{"formula": "free-standing Hf0.5Zr0.5O2 slab (parent phase: polar orthorhombic Pca21, orientation: (001), cation layers: 6)", "case": "polar axis c, Hf and Zr in alternate planes, with 1 × (O replaced by N on the positive face and O replaced by F on the negative face) per 26 Å² cell", "xc": "r²SCAN+rVV10", "remark": "not checked against measurements", "mean M–(μ_2-O) bond distance on the face with positive bound charge [angstrom]": 1.97, "average Bader charge of 2-fold coordinated O on the positive polar surface [e]": -1.23, "mean M–(μ_4-O) bond distance on the face with positive bound charge [angstrom]": 2.20, "average Bader charge of 4-fold coordinated O on the positive polar surface [e]": -1.37}